The Ga-Ga pair (Ga_{Al}–Ga_{Al}) in corundum (Al2O3) (charge -1, spin 1/2, about C1 symmetry, nucleus: Al with 6 O at 1.80 to 1.99 Å, 3.72 Å from the atom with the most spin) was studied in DFT-HSE06 (remark: this charge is never the stable one), where its quadrupole coupling constant CQ(²⁷Al) equals -5.03 MHz, its η equals 0.44, its integrated spin magnetization in the atom's Voronoi volume equals 0.003 electrons, its s contribution to the site's PAW-sphere spin magnetisation equals 0.001 electrons and its net p-electron spin within the atom's projector augmented-wave sphere equals 0.001 electrons.
Within DD-PBE0 on HSE06 geometries, the Zn-Ti pair (Zn_{Al}–Ti_{Al}) in wurtzite AlN (No. 186) (charge -1, spin 1/2, about Cs symmetry, nucleus: Al with 4 N at 1.84 to 1.90 Å, 3.12 Å from the atom with the most spin, mean of 2 alike) is found to have a quadrupole coupling constant CQ(²⁷Al) of 3.33 MHz and an integrated spin magnetization in the atom's Voronoi volume of 0.002 electrons.